Simulation summary

| Compound | Space group | System | Functional | Remark | Result |
|---|---|---|---|---|---|
| VSi2 (vanadium disilicide) | #180 | vanadium vacancy next to the carbon interstitial, in a hole beside the vacant site | r2SCAN | - | relaxation volume V_rel calculated with a supercell of 243 lattice sites 3.5 Å^3; separation between the defect atom and its nearest Si neighbour 1.90 Å; C–vacancy-centre distance 2.55 Å; Bader charge of the C defect atom -2.79 e |
| ZrSi2 (zirconium disilicide) | #63 | carbon interstitial, lowest-energy site, C coordinated by 3 Si and 2 Zr | r2SCAN | rough, from a coarse k-mesh | relaxation volume ΔV_rel 11.9 Å^3 |
| HfSiO4 | I41/amd | La on Hf's site next to Si on Hf's site, in its lowest form at each charge | HSE06 | not checked against measurements | relaxation volume for q = -2, EF at the VBM 21.2 Å^3; relaxation volume in charge state -2 with the Fermi level at the conduction band minimum 13.3 Å^3 |
| 4H-silicon carbide | - | scandium substituting for silicon next to chlorine substituting for carbon, lowest-energy configuration for each charge state | DD-r2SCAN | not checked against measurements | defect relaxation volume for q = 0 21.0 Å^3; formation energy sensitivity to equibiaxial tensile strain in the (001) plane for the defect with charge 0, ∂E_form/∂ε -726 meV/%; rate of change of the formation energy with uniaxial-stress tensile strain along [100], q = 0, lowest value over orientations -301 meV/%; dE_f/dε for uniaxial stress ∥ [100] (ε > 0 in tension, q = 0, max. over orientations) -267 meV/% |
| monoclinic hafnium oxide | #14 | yttrium substituting for hafnium next to magnesium substituting for hafnium, lowest-energy configuration for each charge state | DD-r2SCAN | the pair may not be bound; not checked against measurements | relaxation volume for q = -3, EF at the VBM 12.0 Å^3; relaxation volume in charge state -3 with the Fermi level at the conduction band minimum 8.2 Å^3; formation energy shift per percent of tensile biaxial (001) strain, q = -3, at EF = EV -223 meV/%; first derivative of the defect formation energy with respect to tensile strain, [100] uniaxial stress, q = -3, Fermi level pinned at the top of the valence band -191 meV/% |
| α-iron | - | tungsten at a substitutional site | RPBE | this method missed its lab check | relaxation volume ΔV_rel 6.6 Å^3; dE_f/dε for biaxial strain in the (110) plane, tension positive -81 meV/%; strain derivative of the defect formation energy under uniaxial tension along [100] -22 meV/% |
| ZrSiO4 (zirconium silicate) | #141 | potassium interstitial, in the energetically most favorable arrangement on its migration route | r2SCAN | not checked against measurements | relaxation volume for q = +1, EF at the VBM 15.7 Å^3; relaxation volume in charge state +1 with the Fermi level at the conduction band minimum 20.1 Å^3 |
| α-quartz silica | - | germanium substituting for silicon next to carbon substituting for oxygen, lowest-energy configuration for each charge state | HSE06 | not checked against measurements | defect relaxation volume for q = 0 14.5 Å^3 |
| wurtzite beryllium oxide | - | fluorine substituting for oxygen next to boron substituting for beryllium, lowest-energy configuration for each charge state | HSE06 | not checked against measurements | relaxation volume for q = +1, EF at the VBM 3.0 Å^3; relaxation volume in charge state +1 with the Fermi level at the conduction band minimum 11.0 Å^3; formation energy shift per percent of tensile biaxial (001) strain, q = +1, at EF = EV -50 meV/%; minimum ∂E_form/∂ε over orientations, uniaxial tension along [100] with lateral relaxation, charge state +1, Fermi level at Ev -51 meV/%; formation energy change per unit tensile strain under [100] uniaxial stress, highest value over orientations, q = +1, EF at the valence band maximum 46 meV/% |
| cubic yttrium oxide | - | silicon substituting for yttrium next to nitrogen substituting for oxygen, lowest-energy configuration for each charge state | r2SCAN | not checked against measurements | relaxation volume for q = -2, EF at the VBM 2.5 Å^3; relaxation volume in charge state -2 with the Fermi level at the conduction band minimum -6.2 Å^3; min. slope of formation energy vs. (001) biaxial tensile strain across orientational variants of the defect, q = -2, EF = VBM -34 meV/%; maximum dE_f/dε over defect orientations for biaxial tensile strain in the (001) plane, q = -2, EF at the VBM -9 meV/%; minimum ∂E_form/∂ε over orientations, uniaxial tension along [110] with lateral relaxation, charge state -2, Fermi level at Ev -76 meV/%; formation energy change per unit tensile strain under [110] uniaxial stress, highest value over orientations, q = -2, EF at the valence band maximum 59 meV/% |
| monoclinic zirconia | - | hydrogen interstitial next to yttrium substituting for zirconium, lowest-energy configuration for each charge state | HSE06 | the pair may not be bound; not checked against measurements | relaxation volume for q = -2, EF at the VBM 11.3 Å^3; relaxation volume in charge state -2 with the Fermi level at the conduction band minimum 12.4 Å^3; formation energy shift per percent of tensile biaxial (001) strain, q = -2, at EF = EV -207 meV/%; first derivative of the defect formation energy with respect to tensile strain, [100] uniaxial stress, q = -2, Fermi level pinned at the top of the valence band -152 meV/% |
| InP (indium phosphide) | - | oxygen substituting for phosphorus next to carbon substituting for phosphorus, lowest-energy configuration for each charge state | DD-r2SCAN | - | defect relaxation volume for q = 0 -33.7 Å^3; biaxial strain coefficient of the defect formation energy ((001) plane, tensile positive), lowest value over all orientations, charge state 0 119 meV/%; max. slope of formation energy vs. (001) biaxial tensile strain across orientational variants of the defect, charge 0 144 meV/%; rate of change of the formation energy with uniaxial-stress tensile strain along [110], q = 0, lowest value over orientations 25 meV/%; dE_f/dε for uniaxial stress ∥ [110] (ε > 0 in tension, q = 0, max. over orientations) 96 meV/% |
| TiC | Fm-3m | interstitial Ar, another low site, Ar takes a site of C and pushes that atom out, Ar next to 6 Ti and 13 C, host C displaced off the lattice sites, 0.06 Å from the nearest ideal C site | r2SCAN | rough, from a coarse k-mesh | relaxation volume ΔV_rel 21.6 Å^3 |
| α-Al2O3 | R-3c | N on O's site next to Zr on Al's site, in its lowest form at each charge | HSE06 | not checked against measurements | relaxation volume for q = -1, EF at the VBM 15.0 Å^3; relaxation volume in charge state -1 with the Fermi level at the conduction band minimum 6.8 Å^3 |
| BN | F-43m | interstitial vanadium (V, which isn't a vacancy), in the lowest form on its migration path | r2SCAN | a rival form or path lies close; not checked against measurements | relaxation volume for q = +2, EF at the VBM 19.2 Å^3; relaxation volume in charge state +2 with the Fermi level at the conduction band minimum 20.3 Å^3 |
| ZnO (zinc oxide) | - | silicon substituting for zinc next to copper substituting for zinc, lowest-energy configuration for each charge state | DD-r2SCAN | not checked against measurements | relaxation volume for q = +1, EF at the VBM 0.1 Å^3; relaxation volume in charge state +1 with the Fermi level at the conduction band minimum 2.6 Å^3; formation energy shift per percent of tensile biaxial (001) strain, q = +1, at EF = EV -13 meV/%; minimum ∂E_form/∂ε over orientations, uniaxial tension along [100] with lateral relaxation, charge state +1, Fermi level at Ev -24 meV/%; formation energy change per unit tensile strain under [100] uniaxial stress, highest value over orientations, q = +1, EF at the valence band maximum 10 meV/% |
| Mo2C (dimolybdenum carbide) | #60 | sulfur diffusing interstitially, relaxed state S sitting on a C site, C expelled, highest migration saddle along [001], S surrounded by 5 Mo and 2 C, host Mo atoms moved off lattice positions | r2SCAN | rough, from a coarse k-mesh | relaxation volume ΔV_rel 15.2 Å^3 |
| β-gallium oxide | - | zinc substituting for gallium next to beryllium substituting for gallium, lowest-energy configuration for each charge state | DD-r2SCAN | not checked against measurements | relaxation volume for q = -1, EF at the VBM -2.9 Å^3; relaxation volume in charge state -1 with the Fermi level at the conduction band minimum -10.1 Å^3 |
| HfZrO4 (HZO) | #7 | titanium substituting for hafnium next to strontium substituting for hafnium, ordered phase of the alloy, minimum-energy defect configuration at each q | DD-r2SCAN | the pair may not be bound; not checked against measurements | relaxation volume for q = -4, EF at the VBM 20.9 Å^3; relaxation volume in charge state -4 with the Fermi level at the conduction band minimum 12.2 Å^3 |
| diamond cubic Si | Fd-3m | Bi on Si's site next to Se on Si's site, in its lowest form at each charge | HSE06 | - | relaxation volume for q = +1, EF at the VBM 18.1 Å^3; relaxation volume in charge state +1 with the Fermi level at the conduction band minimum 15.2 Å^3; formation energy shift per percent of tensile biaxial (001) strain, q = +1, at EF = EV -139 meV/%; minimum ∂E_form/∂ε over orientations, uniaxial tension along [110] with lateral relaxation, charge state +1, Fermi level at Ev -99 meV/%; formation energy change per unit tensile strain under [110] uniaxial stress, highest value over orientations, q = +1, EF at the valence band maximum -31 meV/% |
| cassiterite (tin dioxide) | - | vanadium interstitial, in the energetically most favorable arrangement on its migration route | HSE06 | not checked against measurements | relaxation volume for q = +4, EF at the VBM 12.0 Å^3; relaxation volume in charge state +4 with the Fermi level at the conduction band minimum 47.2 Å^3 |
| GaSb (gallium antimonide) | - | zinc substituting for gallium, lowest-energy configuration for each charge state | r2SCAN | not checked against measurements | relaxation volume for q = -1, EF at the VBM -3.2 Å^3; relaxation volume in charge state -1 with the Fermi level at the conduction band minimum -25.8 Å^3; formation energy shift per percent of tensile biaxial (001) strain, q = -1, at EF = EV 12 meV/%; first derivative of the defect formation energy with respect to tensile strain, [110] uniaxial stress, q = -1, Fermi level pinned at the top of the valence band 6 meV/% |
| rock-salt zirconium nitride | #225 | platinum substituting for zirconium | PBEsol | not checked against measurements | relaxation volume ΔV_rel 4.2 Å^3; min. slope of formation energy vs. (001) in-plane biaxial tensile strain across orientational variants of the defect -138 meV/%; maximum dE_f/dε over defect orientations for biaxial tensile strain in the (001) plane -102 meV/%; minimum ∂E_form/∂ε over orientations, uniaxial tension along [100] with lateral relaxation -58 meV/%; strain sensitivity of the defect formation energy under [100] uniaxial tensile stress, signed maximum over orientations -28 meV/% |
| bixbyite indium oxide | #206 | oxygen self-interstitial next to gallium substituting for indium, lowest-energy configuration for each charge state | r2SCAN | not checked against measurements | relaxation volume for q = +2, EF at the VBM 6.5 Å^3; relaxation volume in charge state +2 with the Fermi level at the conduction band minimum 17.3 Å^3; min. slope of formation energy vs. (001) biaxial tensile strain across orientational variants of the defect, q = +2, EF = VBM -138 meV/%; maximum dE_f/dε over defect orientations for biaxial tensile strain in the (001) plane, q = +2, EF at the VBM 63 meV/%; minimum ∂E_form/∂ε over orientations, uniaxial tension along [110] with lateral relaxation, charge state +2, Fermi level at Ev -69 meV/%; formation energy change per unit tensile strain under [110] uniaxial stress, highest value over orientations, q = +2, EF at the valence band maximum 39 meV/% |
| alpha-tantalum | - | phosphorus at a substitutional site | PBEsol | this method missed its lab check | relaxation volume ΔV_rel -5.6 Å^3; dE_f/dε for biaxial strain in the (110) plane, tension positive 69 meV/%; strain derivative of the defect formation energy under uniaxial tension along [100] 19 meV/% |
| sinoite (disilicon dinitride oxide) | - | carbon substituting for nitrogen next to carbon substituting for nitrogen, lowest-energy configuration for each charge state | HSE06 | not checked against measurements | relaxation volume for q = +2, EF at the VBM 4.2 Å^3; relaxation volume in charge state +2 with the Fermi level at the conduction band minimum 22.8 Å^3; formation energy shift per percent of tensile biaxial (001) strain, q = +2, at EF = EV 105 meV/%; first derivative of the defect formation energy with respect to tensile strain, [100] uniaxial stress, q = +2, Fermi level pinned at the top of the valence band -30 meV/% |
| Al2Sc | #227 | scandium vacancy next to the nitrogen interstitial | r2SCAN | only metastable, as the same atoms are lower as a pair | relaxation volume V_rel calculated with a supercell of 192 lattice sites 6.5 Å^3; separation between the defect atom and its nearest Al neighbour 1.89 Å; N–vacancy-centre distance 1.77 Å |
| AlN (aluminum nitride) | - | zirconium substituting for aluminum next to silicon substituting for aluminum, lowest-energy configuration for each charge state | DD-r2SCAN | not checked against measurements | defect relaxation volume for q = 0 7.3 Å^3; formation energy sensitivity to equibiaxial tensile strain in the (001) plane for the defect with charge 0, ∂E_form/∂ε -239 meV/%; rate of change of the formation energy with uniaxial-stress tensile strain along [100], q = 0, lowest value over orientations -111 meV/%; dE_f/dε for uniaxial stress ∥ [100] (ε > 0 in tension, q = 0, max. over orientations) -66 meV/% |
| rock-salt TaC | Fm-3m | W on Ta's site | RPBE | not checked against measurements | relaxation volume ΔV_rel -1.6 Å^3; dE_f/dε for biaxial strain in the (001) plane, tension positive 51 meV/%; strain derivative of the defect formation energy under uniaxial tension along [100] 22 meV/% |
| zinc-blende AlAs | F-43m | Ti on Al's site, in its lowest form at each charge | DD-r2SCAN | not checked against measurements | relaxation volume for q = -1, EF at the VBM 9.4 Å^3; relaxation volume in charge state -1 with the Fermi level at the conduction band minimum 12.3 Å^3; formation energy shift per percent of tensile biaxial (001) strain, q = -1, at EF = EV -48 meV/%; first derivative of the defect formation energy with respect to tensile strain, [110] uniaxial stress, q = -1, Fermi level pinned at the top of the valence band -24 meV/% |
| ZnTe (zinc telluride) | - | zinc vacancy next to phosphorus substituting for tellurium, lowest-energy configuration for each charge state | HSE06 | not checked against measurements | relaxation volume for q = -1, EF at the VBM -11.4 Å^3; relaxation volume in charge state -1 with the Fermi level at the conduction band minimum -28.9 Å^3; min. slope of formation energy vs. (001) biaxial tensile strain across orientational variants of the defect, q = -1, EF = VBM -6 meV/%; maximum dE_f/dε over defect orientations for biaxial tensile strain in the (001) plane, q = -1, EF at the VBM 107 meV/%; minimum ∂E_form/∂ε over orientations, uniaxial tension along [110] with lateral relaxation, charge state -1, Fermi level at Ev -12 meV/%; formation energy change per unit tensile strain under [110] uniaxial stress, highest value over orientations, q = -1, EF at the valence band maximum 71 meV/% |
| WC (tungsten carbide) | #187 | phosphorus interstitial, lowest-energy site, P kicks out C and occupies its site, P coordinated by 6 W and 9 C, host C displaced off-lattice | r2SCAN | rough, from a coarse k-mesh | relaxation volume ΔV_rel 16.7 Å^3 |